DFT results

Q: What does DFT-PBEsol give for Al2InN4Sc (P2/m) (+1.6% uniaxial strain along [001]) (remark: doubtful)?
A: The hole eff. mass (directional harmonic avg.) is 0.641 mₑ.

Q: What does DFT-PBE give for Co9NbTa2 (P4/mmm) (at 5 GPa)?
A: The dilatation ΔV/V is -1.949 %.

Task: estimate the DFT-PBE result for a sheet of PtS2.
Answer: mean in-plane stiffness (2D Young's modulus) 79.71 N/m

Q: What does DFT-PBE give for MgHgS2 (R3m)?
A: The hole eff. mass (directional harmonic avg.) is 0.312 mₑ.

Q: What does DFT-PBE give for BNb4PS2 (P-3m1)?
A: The density of states within about 0.2 eV of the Fermi energy is 0.514 states/eV per atom.

Q: What does DFT-PBE give for RbInTi2O6 (I-42m) (at 4 GPa)?
A: The unit cell dimension a is 5.457 Å, the length of lattice vector c is 7.827 Å, the ρ_calc is 5.586 g/cm³ and the average nearest-neighbour interatomic distance is 2.075 Å.

Task: estimate the DFT-r2SCAN result for BaO6SrZr2 (Fm-3m).
Answer: ρ_calc 5.726 g/cm³, average nearest-neighbour interatomic distance 2.263 Å, unit cell dimension a 8.358 Å and mean Zr-site bond distance (CN = 6) 2.090 Å

Q: What does DFT-PBEsol give for GeN8Si2Sn3 (C2) (+1.5% biaxial strain in the (001) plane)?
A: The volume is 12.6 Å3/atom.

Task: estimate the DFT-PBEsol result for Co4MoTi (F-43m) (remark: doubtful).
Answer: magnetic moment 0.10 μB per atom

Task: estimate the PET-OMat-S (machine-learned potential) result for tungsten(VI) oxide (Pm-3m) (+0.8% biaxial strain in the (110) plane).
Answer: energy relative to the unstrained structure 2.546 meV atom⁻¹ and average in-plane stress (tensile positive) 3.925 GPa

Q: What does DFT-PBEsol give for Au2CdGeNi2 (P-6m2)?
A: The density of states within about 0.2 eV of the Fermi energy is 0.629 states/eV per atom.

Task: estimate the WC result for InN4Sc2Y (P4/mmm) (remark: doubtful: it includes the strain energy of another functional's geometry).
Answer: enthalpy of formation -1.39 eV atom⁻¹

Task: estimate the r2SCAN+D3(BJ) result for MoNbS5Te3W2 (Pm).
Answer: smallest first-neighbour distance of niobium 2.402 Å and first-shell Nb bond distance (max.) 2.402 Å

Q: What does DFT-PBEsol give for ordered Mg0.75Zn0.25O (Pm-3m)?
A: The computed direct gap Eg,dir is 3.357 eV.

Q: What does DFT-HSE06 give for CaHgMg2O4 (R3m) (at 20 GPa)?
A: The computed direct gap Eg,dir is 3.170 eV.

Q: What does DFT-PBEsol give for Bi2FeMnO6 (R3) (-3% biaxial strain in the (0001) plane)?
A: The volume is 11.4 Å3/atom.